Computed values

crystal & case & theory & remark & result \\
\hline
Zn solute at the Σ11 (113)/[1$\bar{1}$0] symmetrical tilt grain boundary of bcc Mo & area per solute atom of 0.99 nm² & RPBE & only its sign in r2SCAN was checked against measurements & solute-induced change in the work of separation per solute atom in the Rice-Wang model, lowest-energy site on either fracture surface (negative = embrittling) -1.03 eV \\
amorphous oxide of In and Zn in the atomic ratio 1:3 & O atom (bonded to 4 Zn; 2.99 Å from the defect) at interstitial H (charge +1; as a hydroxyl; nearest metals Zn at 2.3 Å, Zn at 2.5 Å, Zn at 2.5 Å, Zn at 2.5 Å and In at 2.6 Å) & r2SCAN meta-GGA & such values missed their lab check; a learned potential made the glass & NQCC C_Q for ¹⁷O -1.88 MHz; η$_{Q}$ 0.29 \\
amorphous Ga-Zn oxide (Ga:Zn = 1:1) & Ga atom (bonded to 4 O; 2.37 Å from the defect) at interstitial H (charge -1; as H on metal; nearest metals Zn at 1.6 Å, Ga at 2.1 Å, Ga at 2.4 Å, Zn at 3.0 Å and Zn at 3.1 Å) & LAK on r2SCAN geometries & such values missed their lab check; a learned potential made the glass; usually not the lowest form at this charge & C_Q(⁷¹Ga) -17.9 MHz \\
low-cristobalite SiO$_{2}$(101) (single-silanol coverage: 4.9 nm⁻²) & band of the umbrella of CH3 bonded to N (6 modes per cell) at the reacting site after the step O-H* + Mo(NMe2)4 → O-Mo(NMe2)3* + HNMe2, 1.6 nm² per periodic cell & DFT (PBEsol) & such values missed their lab check in r2SCAN+rVV10; the product may have lower forms & intensity-weighted average harmonic wavenumber 1361 cm^-1 \\